DFT results

[r²SCAN on r²SCAN+rVV10 geometries] uncovered (110) face of copper, C atom (in C3H9Si; bonded to 3 H and Si; one of 3 alike) of the adsorbed product of the step SiMe3(NMe2) → SiMe3* + NMe2*, surface coverage 0.93 nm⁻² (remark: the product may have lower forms): Bader charge of C (ground state) = -0.70 e, Bader charge of C (with the core hole, counting its charge) = -1.42 e, adsorbate's gain of Bader electrons with the core hole (which overstates the charge transfer) = 0.56, range of the initial-state C 1s shifts over the like atoms (highest less lowest) = 0.15 eV
[r²SCAN on r²SCAN+rVV10 geometries] hydroxylated m-HfO₂(1̄11) with terminal and bridging OH coverages of 2.3 and 2.3 nm⁻², C atom (in C3NiO3; bonded to O and Ni; one of 2 alike) of the adsorbed product of the step Ni(CO)4 → Ni(CO)3* + CO, surface coverage 0.76 nm⁻² (remark: the product may have lower forms): Bader charge of C (ground state) = 0.97 e
[r²SCAN on r²SCAN+rVV10 geometries] am-Al₂O₃ with a surface OH concentration of 7.2 per nm², C atom (in a molecule with no bond to the surface; bonded to 2 H and 2 C; one of 2 alike) of intact adsorbed tricarbonyl(1,3-cyclohexadiene)ruthenium, surface coverage 0.90 nm⁻² (remark: one small patch, and a learned potential made the glass; the surface is metastable, as it has a lower form): Bader charge of C (ground state) = 0.05 e, Bader charge of C (with the core hole, counting its charge) = -1.09 e, adsorbate's gain of Bader electrons with the core hole (which overstates the charge transfer) = 0.06
[r²SCAN on r²SCAN+rVV10 geometries] Ru(0001)-(2×2) with 0.25 ML of O in hcp sites, C atom (bonded to 3 H and C; one of 8 alike) of intact adsorbed Hf(NEt2)4, surface coverage 0.57 nm⁻²: Bader charge of C (ground state) = -0.03 e, range of the initial-state C 1s shifts over the like atoms (highest less lowest) = 0.26 eV
[r²SCAN on r²SCAN+rVV10 geometries] (101) face of alpha-cristobalite SiO₂ carrying 4.9 hydroxyls per square nanometre as single silanols, C atom (bonded to 2 H, O and C; one of 3 alike) of intact adsorbed Al(OEt)3, surface coverage 0.61 nm⁻²: Bader charge of C (ground state) = 0.61 e, Bader charge of C (with the core hole, counting its charge) = -0.52 e, adsorbate's gain of Bader electrons with the core hole (which overstates the charge transfer) = 0.05, range of the initial-state C 1s shifts over the like atoms (highest less lowest) = 0.31 eV
[r²SCAN on r²SCAN+rVV10 geometries] hydroxylated (0001) surface of hexagonal La₂O₃ with 10.0 OH groups per nm², C atom (in C3H8AlO2; bonded to H, O and 2 C) of the adsorbed product of the step O-AlMe(OiPr)* + H2O → O-Al(OH)(OiPr)* + CH4 (earlier: AlMe2(OiPr) monomer binds at O-H and loses Me as CH4), surface coverage 0.83 nm⁻² (remark: one of several forms of this termination; the surface is metastable, as it has a lower form; the product may have lower forms): Bader charge of C (ground state) = 0.61 e
[r²SCAN] m-ZrO₂, complex formed by C incorporated on the O sublattice and Nb incorporated on the Zr sublattice (C_O–Nb_Zr), charge +3, on the O site with 3 Zr at 2.05 to 2.16 Å, atom: C with 2 O at 1.49 to 1.50 Å, 1 Nb at 2.03 Å and 2 Zr at 2.41 to 2.81 Å, part of the defect: Bader charge of C (ground state) = 0.15 e
[r²SCAN on r²SCAN+rVV10 geometries] W(110), with half a layer of O in threefold hollows (2×1), C atom (in C5MoO5; bonded to O and Mo; one of 5 alike) of reacted Mo(CO)6 (split into C5MoO5 (on O) and CO (on W)), coverage 0.88 per nm² (remark: other products may be lower): Bader charge of C (ground state) = 0.94 e, Bader charge of C (with the core hole, counting its charge) = 0.35 e, adsorbate's gain of Bader electrons with the core hole (which overstates the charge transfer) = 0.82, range of the initial-state C 1s shifts over the like atoms (highest less lowest) = 0.38 eV
[r²SCAN on r²SCAN+rVV10 geometries] (OH + H)/Ge(100)-(2×1) (one pair per dimer, all OH on one side of the row), C atom (in C5H5Mg; bonded to H, 2 C and Mg; one of 5 alike) of the adsorbed product of the step O-H* + MgCp2 → O-Mg(C5H5)* + CpH, surface coverage 0.78 nm⁻² (remark: the product may have lower forms): Bader charge of C (ground state) = -0.21 e, Bader charge of C (with the core hole, counting its charge) = -1.28 e, adsorbate's gain of Bader electrons with the core hole (which overstates the charge transfer) = 0.08, range of the initial-state C 1s shifts over the like atoms (highest less lowest) = 0.08 eV
[r²SCAN on r²SCAN+rVV10 geometries] OH/NH-terminated β-Si₃N₄(0001) with 6.0 OH nm⁻² and 6.0 NH nm⁻², C atom (in C12H33N4Zr; bonded to 3 H and C; C-C 1.53 Å; one of 3 alike) of reacted Zr(NEtMe)4 (turned into C12H33N4Zr (with H from the slab, on O)), surface coverage 0.67 nm⁻² (remark: the surface is metastable, as it has a lower form; other products may be lower): Bader charge of C (ground state) = 0.07 e, Bader charge of C (with the core hole, counting its charge) = -1.06 e, adsorbate's gain of Bader electrons with the core hole (which overstates the charge transfer) = 0.08, range of the initial-state C 1s shifts over the like atoms (highest less lowest) = 0.08 eV
[r²SCAN on r²SCAN+rVV10 geometries] (110) surface of molybdenum with a 2×1 superstructure of oxygen in threefold hollows at half-monolayer coverage, C atom (in C3H7O; bonded to 3 H and C; one of 2 alike) of reacted Ti(OiPr)4 (split into C9H21O3Ti (on Mo and O) and C3H7O (on Mo)), surface coverage 0.55 nm⁻² (remark: other products may be lower): Bader charge of C (ground state) = -0.04 e, Bader charge of C (with the core hole, counting its charge) = -1.13 e, adsorbate's gain of Bader electrons with the core hole (which overstates the charge transfer) = 0.35
[r²SCAN on r²SCAN+rVV10 geometries] uncovered (110) face of tantalum, C atom (bonded to 3 H and C) of intact adsorbed EtSH, surface coverage 0.81 nm⁻² (remark: at best metastable, as a reacted form is lower): Bader charge of C (ground state) = 0.07 e